| crystal | space group | case | functional | calculated smallest direct gap [eV] |
|---|---|---|---|---|
| NbAlO<sub>4</sub> | #115 | - | HSEsol | 3.603 |
| Cs<sub>2</sub>Ge<sub>2</sub>Cl<sub>3</sub>I<sub>3</sub> | #115 | - | HSE06@PBE | 1.402 |
| Ga5AlN5P | Cm | +1% uniaxial strain along [010] | r²SCAN+rVV10 | 0.354 |
| ordered In<sub>0.25</sub>Al<sub>0.75</sub>Sb | #25 | ε<sub>biax</sub> = -2.25% in the (100) plane, all other strains zero | DFT-PBE | 0.974 |